Hg$_2$RbO$_2$ in P$\bar{1}$ by HSE06 → computed E$_g$ (direct) 2.78 eV, computed electronic band gap E$_g$ with SOC included 2.53 eV
BaZnO2 in P3121 by HSE06 → computed E$_g$ (direct) 3.96 eV
In$_4$Zn$_2$HgSe$_9$ in P1 by HSE06 → computed E$_g$ (direct) 1.64 eV
Cu$_4$Mn$_2$Ba$_3$As$_2$Te$_4$ in I4/mmm by HSE06 → computed E$_g$ (direct) 1.01 eV
ordered W$_{0.5}$Mo$_{0.5}$N$_2$ in P$\bar{6}$m2 by r2SCAN → computed E$_g$ (direct) 1.12 eV
monoclinic BaGa₂GeTe₅ in P2₁, No. 4 by r2SCAN → computed E$_g$ (direct) 0.82 eV
LiCuAsO4 in P42/m by r2SCAN+U → computed E$_g$ (direct) 3.11 eV
Cu$_2$Ag$_2$O$_3$ in I4$_1$/amd by r2SCAN+rVV10 → computed E$_g$ (direct) 0.88 eV; vs observed: Cu2Ag2O3 (I41/amd): optical gap 2.2 eV (direct, RF sputtered film)